r²SCAN predicts that neutral antisite germanium on the palladium sublattice (Ge_Pd) (5-fold site) in tetragonal AgPd3La2Ge4 (space group P-4m2, tetragonal) (supercell size: 30 atoms) has a density of states within about 0.4 eV of the Fermi level of 0.413 states/eV per atom.
r²SCAN gives a tin-for-gallium substitution (Sn_Ga) in rhombohedral GaRu4Zr3 (space group R-3m, rhombohedral) (sublattice concentration 1/4) a density of states within about 0.4 eV of the Fermi level of 0.352 states/eV per atom.
SOGGA11 predicts that Mo10B4AsP (space group I422) has a density of states within about 0.4 eV of the Fermi level of 0.691 states/eV per atom.
LDA gives tetragonal Ge3Si2C (space group I-4m2, tetragonal) a density of states within about 0.4 eV of the Fermi level of 0.053 states/eV per atom.
r²SCAN-L gives cubic IrCr3 (space group Pm-3n, cubic) a density of states within about 0.4 eV of the Fermi level of 1.418 states/eV per atom.
r²SCAN+rVV10 predicts that neutral antisite aluminum on the iron sublattice (Al_Fe) in tetragonal Al8Fe4Lu (space group I4/mmm, tetragonal) (supercell size: 26 atoms) has a density of states within about 0.4 eV of the Fermi level of 0.432 states/eV per atom, a spin polarisation near the Fermi level of -30.08 %, a net spin moment of the cell of 11.38 μB and a largest spin moment on one atom of 2.128 μB.
r²SCAN predicts that a neutral missing oxygen atom (v_O) (4-fold site) in tetragonal NbEuBa2O6 (space group I4/m, tetragonal) (supercell size: 30 atoms) has a density of states within about 0.4 eV of the Fermi level of 0.342 states/eV per atom, a spin polarisation near the Fermi level of 99.69 %, a net spin moment of the cell of 20 μB and a largest spin moment on one atom of 6.554 μB.
r²SCAN gives orthorhombic PtWNb14 (space group Cmmm, orthorhombic) a density of states within about 0.4 eV of the Fermi level of 0.994 states/eV per atom.
HSE06 predicts that a gold-for-tin substitution (Au_Sn) in orthorhombic SnPd2 (space group Pnma, orthorhombic) (sublattice concentration 1/8) has a density of states within about 0.4 eV of the Fermi level of 0.245 states/eV per atom.
PBEsol gives orthorhombic Cu2NiCo5 (space group Pmm2, orthorhombic) a density of states within about 0.4 eV of the Fermi level of 1.089 states/eV per atom, a spin polarisation near the Fermi level of -64.55 % and a largest spin moment on one atom of 1.637 μB.
HSE06 predicts that Sr3RhIn3Sn2 (space group P31m) (remark: doubtful: the average over energy may be far from the value at the Fermi level itself, and can even change the other way) has a density of states within about 0.4 eV of the Fermi level of 0.450 states/eV per atom.
rev-vdW-DF2 predicts that a gold-for-vanadium substitution (Au_V) in trigonal CV2 (space group P-3m1, trigonal) (sublattice concentration 1/18) has a density of states within about 0.4 eV of the Fermi level of 0.595 states/eV per atom.
r²SCAN gives neutral antisite platinum on the rhodium sublattice (Pt_Rh) in tetragonal PtRh2 (space group I4/mmm, tetragonal) (supercell size: 27 atoms) a density of states within about 0.4 eV of the Fermi level of 1.484 states/eV per atom.
r²SCAN gives monoclinic Sc6AsP2Sb2Bi (space group C2/m, monoclinic) a density of states within about 0.4 eV of the Fermi level of 0.212 states/eV per atom and an energy of mixing from Sc6As3Sb2Bi and Sc6P3Sb2Bi in the C2/m structure of 3.274 meV/atom.
r²SCAN+SOC predicts that a neutral Ta-on-Al antisite (next to 6 Al and 6 Ta) in ZrTa3Al2C2 (space group P3m1) (32-atom cell) (remark: doubtful: the average over energy may be far from the value at the Fermi level itself, and can even change the other way) has a density of states within about 0.4 eV of the Fermi level of 0.321 states/eV per atom.
r²SCAN gives RhPdO2 (space group R-3m) a density of states within about 0.4 eV of the Fermi level of 0.205 states/eV per atom.
r²SCAN gives a neutral Mg vacancy in Mg3Y3IrAgCu (space group P3) (27-atom cell) a density of states within about 0.4 eV of the Fermi level of 0.711 states/eV per atom.
LDA (VWN) gives neutral antisite scandium on the zirconium sublattice (Sc_Zr) in tetragonal ZrScSi (space group P4/nmm, tetragonal) (supercell size: 24 atoms) a density of states within about 0.4 eV of the Fermi level of 0.834 states/eV per atom.
HSE06 predicts that neutral antisite rhodium on the ruthenium sublattice (Rh_Ru) in orthorhombic Al12RhRu (space group Amm2, orthorhombic) (supercell size: 56 atoms) has a density of states within about 0.4 eV of the Fermi level of 0.266 states/eV per atom.
LDA gives monoclinic Sn3Ge8C3 (space group Cm, monoclinic) a density of states within about 0.4 eV of the Fermi level of 0.134 states/eV per atom.
HSE06 predicts that an arsenic-for-germanium substitution (As_Ge) in monoclinic Al2Ni5Ge (space group C2/m, monoclinic) (sublattice concentration 1/4) has a density of states within about 0.4 eV of the Fermi level of 0.369 states/eV per atom.
HSE06 predicts that a lithium-for-silicon substitution (Li_Si) in tetragonal Ta2Si (ditantalum silicide) (space group I4/mcm, tetragonal) (sublattice concentration 1/8) has a density of states within about 0.4 eV of the Fermi level of 0.445 states/eV per atom.
TM predicts that tetragonal Ga2NiCoIr2Hf2 (space group P-4m2, tetragonal) has a density of states within about 0.4 eV of the Fermi level of 0.453 states/eV per atom, a spin polarisation near the Fermi level of 26.35 % and a largest spin moment on one atom of 1.214 μB.
optB88-vdW gives Sb substituting for S (site 6 of 6) in TaWS3Se (space group Pm) (1 in 12) (remark: doubtful: the cells may differ in a second way, such as a distortion that only some of them made, so their differences needn't come from the stated change) a density of states within about 0.4 eV of the Fermi level of 0.459 states/eV per atom.